Computed values

At the r²SCAN and r²SCAN+rVV10 level, AlPS4 (I222) shows an optical dielectric constant of 4.00, a lattice contribution to the permittivity ε_latt of 1.19, an optical index n of 2.00, a birefringence Δn of 0.316, a normal-incidence reflectance below the band gap of 0.111 and an electronic polarizability of 17.5 Å³ per formula unit. At the r²SCAN+SOC level, holes in PbSO3 (P21/m) shows a Seebeck coefficient S at T = 900 K and doping concentration 1e+18 cm⁻³ of 734 μV K⁻¹, a Seebeck coefficient S at T = 900 K and doping concentration 1e+19 cm⁻³ of 536 μV K⁻¹, a Seebeck coefficient S at T = 900 K and doping concentration 1e+20 cm⁻³ of 338 μV K⁻¹ and a Seebeck coefficient S at T = 900 K and doping concentration 1e+21 cm⁻³ of 152 μV K⁻¹. At the r²SCAN+U level, MgNi2TeO6 (P2_1/c) shows a mean onsite force constant of the magnesium atoms of 156 N/m, a mean onsite force constant of the nickel atoms of 176 N/m, a mean onsite force constant of the tellurium atoms of 745 N/m and a mean onsite force constant of the oxygen atoms of 237 N/m. At the r²SCAN+SOC level, holes in the valence band of pyrite-type PtN2 shows a Seebeck coefficient S at room temperature and doping concentration 1e+18 cm⁻³ of 528 μV K⁻¹, a Seebeck coefficient S at room temperature and doping concentration 1e+19 cm⁻³ of 332 μV K⁻¹, a Seebeck coefficient S at room temperature and doping concentration 1e+20 cm⁻³ of 156 μV K⁻¹ and a Seebeck coefficient S at room temperature and doping concentration 1e+21 cm⁻³ of 61 μV K⁻¹. At the r²SCAN+U+rVV10 level, FeBr3 (R-3) (300 K) shows a median heat-carrier MFP of 20 nm, a median group velocity of heat-carrying phonons of 1.7 km/s and a median lifetime of heat-carrying phonons of 10 ps. At the DFT (r2SCAN) level, NaCuPO4 (P2_12_12_1) shows a one-dimensional rms displacement of Na atoms at 298 K of 0.124 Å, a one-dimensional rms displacement of Cu atoms at 298 K of 0.089 Å, a one-dimensional rms displacement of P atoms at 298 K of 0.078 Å and a one-dimensional rms displacement of O atoms at 298 K of 0.101 Å. According to HSE06+SOC, holes in Mg2SiO4 (Cmc21) has a Seebeck coefficient S at T = 900 K and doping concentration 1e+18 cm⁻³ of 840 μV K⁻¹, a Seebeck coefficient S at T = 900 K and doping concentration 1e+19 cm⁻³ of 642 μV K⁻¹, a Seebeck coefficient S at T = 900 K and doping concentration 1e+20 cm⁻³ of 444 μV K⁻¹ and a Seebeck coefficient S at T = 900 K and doping concentration 1e+21 cm⁻³ of 248 μV K⁻¹. At the DFT (r2SCAN) level, BaTe3O7 (P21/c) (at 300 K) shows a phonon thermal conductivity in the a direction inside one 100 nm grain of 1.0 W m⁻¹ K⁻¹, a lattice thermal conductivity κ_L of an individual 100 nm crystallite along the b axis of 0.88 W m⁻¹ K⁻¹ and an intragranular κ_lat along the c axis (grain size 100 nm) of 1.1 W m⁻¹ K⁻¹. According to HSE06+SOC, holes in the valence band of CsSbClF3 (I-42m) has a Seebeck coefficient S at T = 600 K and doping concentration 1e+18 cm⁻³ of 674 μV K⁻¹, a Seebeck coefficient S at T = 600 K and doping concentration 1e+19 cm⁻³ of 476 μV K⁻¹, a Seebeck coefficient S at T = 600 K and doping concentration 1e+20 cm⁻³ of 276 μV K⁻¹ and a Seebeck coefficient S at T = 600 K and doping concentration 1e+21 cm⁻³ of 70 μV K⁻¹. According to DFT (r2SCAN), La3CuSnS7 (P6_3) has a Kurtz–Perry effective second-harmonic generation coefficient d_KP of 5.98 pm/V, a largest nonlinear optical coefficient d with fundamental and second harmonic polarised in the same direction of 6.83 pm/V and a Miller's ratio of 0.031 pm/V. According to r²SCAN+rVV10, CaCl2-type CaBr2 (Pnnm) (300 K) has a lattice contribution to the thermal conductivity of 1.6 W m⁻¹ K⁻¹, an isotopically pure lattice thermal conductivity of 1.6 W m⁻¹ K⁻¹, a lattice thermal conductivity at a grain size of 100 nm of 1.3 W m⁻¹ K⁻¹, a phonon thermal diffusivity of 1.2 mm²/s, an isochoric heat capacity Cv of 1.25 MJ/(m³ K) and a heat-capacity-weighted anharmonic linewidth-to-frequency ratio in percent of 3.1. At the DFT (r2SCAN) level, alpha-Li3BO3 shows a specific heat c_v at 298 K of 1.39 J/g·K. According to r²SCAN and r²SCAN+rVV10, La3AlS6 (Cmc2_1) has a refractive index for light polarized along the a axis of 2.361, a refractive index for light polarized along the b axis of 2.327 and a n (E ∥ c) of 2.375. At the r²SCAN+rVV10 level, BaP15 (P-1) (600 K) shows a median heat-carrier MFP of 14 nm, a median group velocity of heat-carrying phonons of 2.6 km/s and a median lifetime of heat-carrying phonons of 5.8 ps. At the HSE06+SOC level, n-type carriers in BiAlF6 (R-3) (remark: The electrons are so heavy that they may hop rather than move in bands, which the calculation assumes) shows a Seebeck coefficient S at room temperature and doping concentration 1e+18 cm⁻³ of -775 μV K⁻¹, a Seebeck coefficient S at room temperature and doping concentration 1e+19 cm⁻³ of -577 μV K⁻¹, a Seebeck coefficient S at room temperature and doping concentration 1e+20 cm⁻³ of -379 μV K⁻¹ and a Seebeck coefficient S at room temperature and doping concentration 1e+21 cm⁻³ of -186 μV K⁻¹. At the DFT (r2SCAN) level, oP10-FeB4 shows a lattice vibrational free energy at 50 K of 102 meV atom⁻¹, a lattice vibrational free energy at 100 K of 102 meV atom⁻¹, a lattice vibrational free energy at 200 K of 99 meV atom⁻¹, a lattice vibrational free energy at 298 K of 92 meV atom⁻¹, a lattice vibrational free energy at 600 K of 41 meV atom⁻¹ and a lattice vibrational free energy at 1000 K of -78 meV atom⁻¹. At the HSE06+SOC level, Sr2ZnP2 (Cmc2_1) shows an intrinsic σ/τ at 900 K of 0.00042 ×10¹⁸ per Ω m s. At the DFT (r2SCAN) level, RbCuF3 (I4/mcm) shows a lattice vibrational free energy at 50 K of 40 meV atom⁻¹, a lattice vibrational free energy at 100 K of 37 meV atom⁻¹, a lattice vibrational free energy at 200 K of 21 meV atom⁻¹, a lattice vibrational free energy at 298 K of -5 meV atom⁻¹, a lattice vibrational free energy at 600 K of -126 meV atom⁻¹ and a lattice vibrational free energy at 1000 K of -345 meV atom⁻¹. According to DFT (r2SCAN), Sr2Cu(HSeO3)2(SeO3)2 (P-1) has a one-dimensional rms displacement of Sr atoms at 0 K of 0.043 Å, a one-dimensional rms displacement of Cu atoms at 0 K of 0.043 Å, a one-dimensional rms displacement of H atoms at 0 K of 0.135 Å, a one-dimensional rms displacement of Se atoms at 0 K of 0.041 Å and a one-dimensional rms displacement of O atoms at 0 K of 0.066 Å. According to r²SCAN+U, Fe2P2O7 (P-1) has a calculated E_g^dir of 3.54 eV. According to DFT (r2SCAN), Ba3SrTa2O9 (P63/m) has a Ba-projected mean phonon frequency of 91 1/cm, a Sr-projected mean phonon frequency of 164 1/cm, a Ta-projected mean phonon frequency of 178 1/cm and an O-projected mean phonon frequency of 390 1/cm. According to r²SCAN+SOC, n-type carriers in Ca2Bi2O5 (P2_1/c) has a Seebeck coefficient S at room temperature and doping concentration 1e+18 cm⁻³ of -588 μV K⁻¹, a Seebeck coefficient S at room temperature and doping concentration 1e+19 cm⁻³ of -390 μV K⁻¹, a Seebeck coefficient S at room temperature and doping concentration 1e+20 cm⁻³ of -197 μV K⁻¹ and a Seebeck coefficient S at room temperature and doping concentration 1e+21 cm⁻³ of -38 μV K⁻¹. According to HSE06+SOC, holes in Ag2HgGeTe2Se2 (C2) has a Seebeck coefficient S at T = 600 K and doping concentration 1e+18 cm⁻³ of 483 μV K⁻¹, a Seebeck coefficient S at T = 600 K and doping concentration 1e+19 cm⁻³ of 351 μV K⁻¹, a Seebeck coefficient S at T = 600 K and doping concentration 1e+20 cm⁻³ of 190 μV K⁻¹ and a Seebeck coefficient S at T = 600 K and doping concentration 1e+21 cm⁻³ of 93 μV K⁻¹. According to r²SCAN+U, ZnMn4F10 (R-3m) (remark: has imaginary modes) has a phonon ω_min (imaginary modes negative) of -118 1/cm, an ω_max of 447 1/cm and a highest longitudinal-optic mode frequency at the Brillouin zone centre of 438 1/cm. At the DFT (r2SCAN) level, Sr3BCNCl2 (Pnma) (remark: without LO-TO splitting) shows a highest phonon wavenumber at q = 0 (without LO–TO splitting) of 1591 1/cm. At the DFT (r2SCAN) level, Ag2CdSiTeS3 (Cm) shows a refractive index for light polarized along the b axis of 2.531, a refractive index for light polarized at θ = 42° from z and φ = 180° from x of 2.575 and a refractive index for light polarized at θ = 48° from z and φ = 0° from x of 2.646. According to DFT (r2SCAN), BeO (F-43m) has a wavenumber of the highest-lying longitudinal polar phonon of 1107 1/cm. When BeO (wurtzite, P63mc) is measured, the zone-centre LO phonon is 1095 cm⁻¹ (single crystal, E1). According to DFT (r2SCAN), LiAg3O2 (Ibam) has a Li-projected mean phonon frequency of 364 1/cm, an Ag-projected mean phonon frequency of 110 1/cm and an O-projected mean phonon frequency of 376 1/cm. According to r²SCAN+SOC, n-type carriers in spinel CdAl2S4 has a Seebeck coefficient S at room temperature and doping concentration 1e+18 cm⁻³ of -475 μV K⁻¹, a Seebeck coefficient S at room temperature and doping concentration 1e+19 cm⁻³ of -284 μV K⁻¹, a Seebeck coefficient S at room temperature and doping concentration 1e+20 cm⁻³ of -124 μV K⁻¹ and a Seebeck coefficient S at room temperature and doping concentration 1e+21 cm⁻³ of -36 μV K⁻¹. At the r²SCAN+rVV10 level, IO2F (P212121) (at 300 K) shows a wavenumber below which vibrational modes carry 50% of the heat current of 48 1/cm and a wavenumber below which vibrational modes carry 90% of the heat current of 292 1/cm. At the HSE06+SOC level, n-type carriers in Sr4Al6O12S (I-43m) shows a Seebeck coefficient S at room temperature and doping concentration 1e+18 cm⁻³ of -386 μV K⁻¹, a Seebeck coefficient S at room temperature and doping concentration 1e+19 cm⁻³ of -197 μV K⁻¹ and a Seebeck coefficient S at room temperature and doping concentration 1e+20 cm⁻³ of -60 μV K⁻¹. According to DFT (r2SCAN), La2IrIn8 (P4/mmm) has a Δa/a (%) per 1% ΔV/V of 0.32 and a Δc/c (%) per 1% ΔV/V of 0.36.